First-principles data

HSE06 gives WMnO4 in P-1 (remark: not the ground state; without LO-TO splitting) an ω_max(Γ) of 905 cm^-1. As measured, WMnO4 (wolframite, P2/c) has a highest zone-centre phonon of 885 cm⁻¹ (298 K, highest Raman-active mode, Ag; infrared modes not listed, Raman spectroscopy).

HISS predicts that InFe in P6/mmm (remark: without LO-TO splitting) has an ω_max(Γ) of 261 cm^-1.